Task: estimate the r2SCAN meta-GGA result for Cu3Si in C2/m.
Answer: absorption of a small sphere in water (400 to 700 nm) 15 μm²/μm³ and absorption of a small sphere in water (700 to 1350 nm) 4.3 μm²/μm³

Task: estimate the r2SCAN meta-GGA result for CaScMgIn in F-43m.
Answer: absorption of a small sphere in water (400 to 700 nm) 19 μm²/μm³ and absorption of a small sphere in water (700 to 1350 nm) 6.2 μm²/μm³

Q: What does r2SCAN meta-GGA give for Ti2Ge in P63/mmc, hexagonal?
A: The absorption of a small sphere in water (400 to 700 nm) is 14 μm²/μm³ and the absorption of a small sphere in water (700 to 1350 nm) is 4.6 μm²/μm³.

Task: estimate the r2SCAN meta-GGA result for WRu5 in Amm2, orthorhombic.
Answer: absorption of a small sphere in water (400 to 700 nm) 6.6 μm²/μm³ and absorption of a small sphere in water (700 to 1350 nm) 3.0 μm²/μm³

Q: What does r²SCAN+rVV10 give for C14H16AuS6 in P-1, triclinic?
A: The absorption of a small sphere in water (400 to 700 nm) is 0.83 μm²/μm³ and the absorption of a small sphere in water (700 to 1350 nm) is 4.0 μm²/μm³.

Task: estimate the r2SCAN meta-GGA result for SrScMg2 in P4/mmm.
Answer: absorption of a small sphere in water (400 to 700 nm) 29 μm²/μm³ and absorption of a small sphere in water (700 to 1350 nm) 8.7 μm²/μm³

Task: estimate the r2SCAN meta-GGA result for Tm5Si3C in P63/mcm, hexagonal.
Answer: absorption of a small sphere in water (400 to 700 nm) 15 μm²/μm³ and absorption of a small sphere in water (700 to 1350 nm) 6.3 μm²/μm³

Task: estimate the r2SCAN meta-GGA result for C14 Laves phase TiFe2 in P63/mmc.
Answer: absorption of a small sphere in water (400 to 700 nm) 12 μm²/μm³ and absorption of a small sphere in water (700 to 1350 nm) 3.4 μm²/μm³

Task: estimate the r2SCAN meta-GGA result for Hf2Ta3Ru in P63/mmc, hexagonal.
Answer: absorption of a small sphere in water (400 to 700 nm) 14 μm²/μm³ and absorption of a small sphere in water (700 to 1350 nm) 3.3 μm²/μm³

Q: What does r2SCAN meta-GGA give for LaCuAl3 in I-4m2?
A: The absorption of a small sphere in water (400 to 700 nm) is 13 μm²/μm³ and the absorption of a small sphere in water (700 to 1350 nm) is 4.9 μm²/μm³.

Q: What does r2SCAN meta-GGA give for YAu4Zn in C2/m, monoclinic?
A: The absorption of a small sphere in water (400 to 700 nm) is 25 μm²/μm³ and the absorption of a small sphere in water (700 to 1350 nm) is 3.5 μm²/μm³.

Q: What does r2SCAN meta-GGA give for NdB6 in Pm-3m, cubic?
A: The absorption of a small sphere in water (400 to 700 nm) is 14 μm²/μm³ and the absorption of a small sphere in water (700 to 1350 nm) is 24 μm²/μm³.

Task: estimate the r2SCAN meta-GGA result for AgScTe2O8 in Cmmm, orthorhombic.
Answer: absorption of a small sphere in water (400 to 700 nm) 5.8 μm²/μm³ and absorption of a small sphere in water (700 to 1350 nm) 4.8 μm²/μm³

Task: estimate the r²SCAN+rVV10 result for Ag2TaBr8 in P2/m.
Answer: absorption of a small sphere in water (400 to 700 nm) 13 μm²/μm³ and absorption of a small sphere in water (700 to 1350 nm) 5.7 μm²/μm³

Task: estimate the r2SCAN meta-GGA result for SrNi4Sb2 in R-3m, rhombohedral.
Answer: absorption of a small sphere in water (400 to 700 nm) 26 μm²/μm³ and absorption of a small sphere in water (700 to 1350 nm) 6.2 μm²/μm³

Task: estimate the r2SCAN meta-GGA result for Ca2NbPt4Ge3 in P-4m2.
Answer: absorption of a small sphere in water (400 to 700 nm) 15 μm²/μm³ and absorption of a small sphere in water (700 to 1350 nm) 6.5 μm²/μm³